{"compound": "SO2 on fluorinated monoclinic HfO2(-111) with 18.3 F/nm²", "system": "intact molecule, surface coverage 0.76 nm^-2", "method": "r²SCAN+rVV10", "remark": "not checked against measurements; the surface is metastable, as it has a lower form; a bond of the surface opens", "E_slab+ads − E_slab − E_ads,free [eV]": -0.72}
{"compound": "adsorption system of SOCl2 on hydroxylated TiO2(001) (anatase), 4.7 terminal OH nm^-2", "system": "intact molecule, surface coverage 0.78 nm^-2", "method": "r²SCAN+rVV10", "remark": "the real surface's reconstruction is left out", "Bader net charge on the adsorbed molecule or its fragments [e]": 0.00, "VL shift upon adsorption [eV]": 0.13}
{"compound": "an isolated pair of neutral Be and Kr atoms", "system": "lowest electronic state found, relative to the separate atoms", "method": "scalar-relativistic LDA", "remark": "not checked against measurements", "E_int at R = 1.4 Å [eV]": 8.232, "E_int at R = 1.5 Å [eV]": 5.691, "E_int at R = 1.6 Å [eV]": 4.019, "E_int at R = 1.8 Å [eV]": 2.149, "E_int at R = 2 Å [eV]": 1.225, "E_int at R = 2.2 Å [eV]": 0.703}
{"compound": "LuAg4", "space_group": "#87", "system": "cell and coordinates from the r²SCAN meta-GGA", "method": "r²SCAN with spin–orbit coupling", "ρ₀λ product along a (constant mean free path approximation) [×10⁻¹⁶ Ω m²]": 16.5, "resistivity–mean free path product for transport along c, constant-λ approximation [×10⁻¹⁶ Ω m²]": 14.4, "product of bulk resistivity and electron mean free path ρ0λ (constant λ, conductivity averaged over directions) [×10⁻¹⁶ Ω m²]": 15.7}
{"compound": "cubic VN", "method": "r²SCAN+rVV10//rev-vdW-DF2", "remark": "not checked against measurements; has imaginary modes", "Gf at 200 °C vs. solid V and N2 gas at 1 bar (harmonic) [eV atom⁻¹]": -1.060, "Gf at 300 °C vs. solid V and N2 gas at 1 bar (harmonic) [eV atom⁻¹]": -1.024, "Gf at 400 °C vs. solid V and N2 gas at 1 bar (harmonic) [eV atom⁻¹]": -0.989}
{"compound": "the reaction CH2C* → CH2* + C* on Si-terminated tetragonal WSi2(112)", "method": "r²SCAN+rVV10//rev-vdW-DF2", "remark": "the same calculation in rev-vdW-DF2 missed its lab check; the surface itself rearranges; the saddle has no imaginary mode on a rigid slab; the saddle is mainly another motion than the bond's breaking", "ETS − EIS, with the adsorbed reactant as initial state [eV]": 1.21}
{"compound": "Si(100)-(2×1) with the dangling bond of each dimer atom saturated by H", "system": "band of the bend of SiH bonded to Ru and three Si (the higher in wavenumber of 2 such; one mode per cell) at the reacting site after the step Si-H* + RuCp2 → Si-Ru(C5H5)* + CpH, A_cell = 1.2 nm²", "method": "PBEsol", "remark": "not checked against measurements; the product may have lower forms", "out-of-plane IR intensity per cell [km/mol]": 13}
{"compound": "amorphous indium zinc oxide with an atomic In:Zn ratio of 1:3", "system": "In atom (bonded to 4 O and 1 H; to 5 O without the defect; 1.90 Å from the defect) at an O vacancy holding one H (charge +1; as H on metal; the missing O was bonded to 1 In and 3 Zn; nearest metals In at 1.9 Å, Zn at 2.0 Å, Zn at 2.0 Å, Zn at 2.3 Å and Zn at 3.4 Å)", "method": "HSE06 on r²SCAN geometries", "remark": "such values missed their lab check, which had only other elements; a learned potential made the glass; includes a lasting rearrangement of the glass", "¹¹⁵In C_Q [MHz]": 75}
{"compound": "a-SiO2 (4.1 OH/nm²)", "system": "reaction O-H* + MoOF4 → O-MoF4(OH)*, slab cell with a surface area of 1.45 nm²", "method": "optB88-vdW//r²SCAN+rVV10", "remark": "not checked against measurements; one patch of a glass that a learned potential made; the slab has a lower form", "reaction energy from the separated reactants to the adsorbed products [eV]": -0.40}
{"compound": "ordered Hf0.5Zr0.5O2", "space_group": "#7", "system": "Pt_Hf, overall spin moment 1 μB when the defect charge is -1, 0 μB when it is -2, metastable arrangement when it is -2", "method": "r2SCAN", "remark": "the host also self-traps holes; such barriers missed their lab check, and real ones can be far lower", "classical h⁺ capture barrier (CCD curve crossing, q_initial = -2) [eV]": 0.48, "Marcus-theory energy barrier to hole capture, initial charge -2 [eV]": 0.19}
{"compound": "wz-AlN:Zn,Zr with 16.7% Zn and 16.7% Zr as percentages of all cation sites", "system": "(0001) film, +3% biaxial strain, one Al32Zn8Zr8N48 SQS, single-domain", "method": "r²SCAN+rVV10", "clamped-ion piezoelectric constant e33 [C/m²]": -0.42, "internal-strain term of e33 [C/m²]": 3.34, "clamped-ion C33 [GPa]": 366}
{"compound": "wz-Al0.75Sc0.25N:Zn,Zr with 4.17% Zn and 4.17% Zr as percentages of all cation sites", "system": "stress-free, Al32Sc12Zr2Zn2N48 SQS supercell, one configuration", "method": "LDA", "remark": "the same calculation in r2SCAN+rVV10 missed its lab check", "ε∞,⊥": 5.43, "optical dielectric constant along the c-axis": 5.73}
{"compound": "gas-phase dissociative ionization e⁻ + InMe2(vinyl) → InMe2⁺ + C2H3 + 2 e⁻", "method": "B2GP-PLYP-D3(BJ)//ωB97X-D3(BJ)", "remark": "not checked against measurements", "Eth (thermochemical, 0 K) [eV]": 8.85}
{"compound": "3C-SiC", "space_group": "F-43m", "system": "interstitial N, 3C polytype, charge 0, spin 1/2, about C2v symmetry, nucleus: Si with 4 C at 1.88 to 1.89 Å, 3.1 Å from the atom with the most spin, mean of 2 alike", "method": "HSE06", "remark": "the isotropic part lacks core polarization", "eigenvalue of A(²⁹Si) closest to zero [MHz]": -4.70, "median-magnitude eigenvalue of A(²⁹Si) [MHz]": -4.89, "²⁹Si principal hyperfine coupling constant of largest magnitude [MHz]": -6.50}
{"compound": "Cu2O(100) with a bridging OH density of 5.6 nm⁻², as a model of the native oxide on Cu", "system": "H2O adsorbed on a full inhibitor layer of aniline (bound by aniline + OH* → C6H6N* + H2O; 4.2 per nm²), slab cell with a surface area of 1.43 nm²", "method": "HSE06-D3(BJ)//r²SCAN+rVV10", "remark": "r2SCAN+rVV10 missed its lab check on layers' densities and losses", "non-dissociative adsorption energy (negative if bound) [eV]": -0.32}
{"compound": "the aqueous conversion of [Ta(C2H4NO2)(OH)4] (distorted octahedral, singlet, ligand bound by 1 O on N and 1 carbonyl O, protonated at amide N) to [Ta(C2H4NO2)(OH)4(H2O)] (pentagonal bipyramidal, singlet, ligand bound by 1 O on N and 1 carbonyl O, protonated at amide N)", "system": "balanced by liquid water; ligand, in any protonation state: acetohydroxamate", "method": "PBE0-D3(BJ)/SMD//B3LYP-D4 with no outer waters", "remark": "not checked against measurements", "standard free energy change ΔG° at 25 °C [kJ mol⁻¹]": 28.2}